First-principles data

r²SCAN gives BaPtSb (P6_3/mmc) an energy of formation of -1.09 eV/atom.
optB86b-vdW gives LuOI (P4/nmm) an energy of formation of -2.76 eV/atom.
r²SCAN gives KTaO2Cl2 (P4/mmm) an energy of formation of -2.48 eV/atom.
r²SCAN gives TaCr3H8 (Pm-3m) (no spin) an energy of formation of 0.06 eV/atom.
r²SCAN predicts that KReO4 (I4_1/amd) has an energy of formation of -2.02 eV/atom. When KReO4 (I41/a) is measured, the formation enthalpy is -264.02 kcal/mol (298 K).
r2SCAN+rVV10 predicts that TbOBr (R-3m) has an energy of formation of -3.27 eV/atom.
r2SCAN+rVV10 predicts that PbSnBr2 (R-3m) has an energy of formation of -0.34 eV/atom.
HSE06 predicts that Hf2N2S (P-3m1) has an energy of formation of -1.86 eV/atom.
r²SCAN gives Cs2CaSiO4 (P21/m) an energy of formation of -2.71 eV/atom.
r²SCAN predicts that RuP4 (C2/c) has an energy of formation of -0.51 eV/atom.
vdW-DF3-opt2 gives Ag2I3Br4 (R-3m) an energy of formation of -0.15 eV/atom.
HSE06+D3 predicts that vacancy-ordered layered perovskite Cs3Bi2Br9 has an energy of formation of -1.38 eV/atom.
PBE predicts that CaPd2CuH (P4/mmm) has an energy of formation of -0.32 eV/atom.
r2SCAN+rVV10 gives ScInBr6 (R3) an energy of formation of -1.47 eV/atom.
r²SCAN predicts that Ta3SbS6 (Cm) has an energy of formation of -1.01 eV/atom.
r2SCAN+rVV10 predicts that KTlO (F-43m) has an energy of formation of -1.00 eV/atom.
r²SCAN gives Rb2TaSbO6 (Fm-3m) an energy of formation of -2.24 eV/atom.
r²SCAN predicts that Ti2NbSn (Fm-3m) has an energy of formation of -0.29 eV/atom.
r2SCAN+rVV10 predicts that BaSn(BO3)2 (R-3) has an energy of formation of -2.66 eV/atom.
r²SCAN predicts that Zr3B2C2 (R-3m) has an energy of formation of -0.99 eV/atom.
r²SCAN gives Li4MnVO8 (F-43m) an energy of formation of -2.05 eV/atom.
PBEsol predicts that La3Be2Ga3WO14 (P321) has an energy of formation of -2.65 eV/atom.
r²SCAN predicts that Li2PtH2 (I4/mmm) has an energy of formation of -0.55 eV/atom.
r²SCAN predicts that Hf2Zr2S3 (P-3m1) has an energy of formation of -1.51 eV/atom.